DFT results

O vacancy with added H near the interface of SiO2 on Si(001) (model 2), d_int = 0.8 Å (in Si, from interface #1) by r2SCAN (remark: one site in one model; the passivant doesn't stay bonded at the defect; includes a wider rearrangement of the stack; the same calculation in HSE06 missed its lab check) → energy of the +1/0 charge transition level above the valence-band maximum of silicon 0.15 eV, energy of the 0/-1 charge transition level above the valence-band maximum of silicon 0.66 eV
an O vacancy near the interface of HfO2/SiO2 on Si(110), 2.9 Å into the amorphous HfO2 from interface 2, the first interface of SiO2 with HfO2, at a site bonded to 4 Hf by TASK (remark: one site in one model; a metastable level in HSE06; the glass itself may hold the carrier; a nearby site is lower; a lower state of another sort isn't counted; the same calculation in HSE06 missed its lab check) → energy of the +1/0 charge transition level above the valence-band maximum of silicon 0.97 eV
an N vacancy near the interface of Si4O5N2 on Si(001), 1.7 Å into the amorphous Si4O5N2 from interface 1, at a site bonded to 3 Si by HSE06 (remark: one site in one model; a metastable level; a lower state of another sort isn't counted; not converged with the cell's size; this method missed its lab check) → energy of the 0/-1 charge transition level above the valence-band maximum of silicon 0.28 eV, (0/-1) charge transition level below the CBM of Si 0.84 eV, ε(0/-1) − E_VBM, a-Si4O5N2 2.73 eV, E_C − E_t (0/-1, a-Si4O5N2) 3.28 eV
interstitial hydrogen near the interface between Si3N4 and Si(001), 0.5 Å deep in the Si from interface 1, bonds to 1 N at charge +1 vs. 2 Si at charge -1 by HISS (remark: one site in one model; one charge is only metastable; the H stays a proton, with its electrons on the stack's own atoms; the same calculation in HSE06 missed its lab check) → energy of the +1/0 charge transition level above the valence-band maximum of silicon 1.82 eV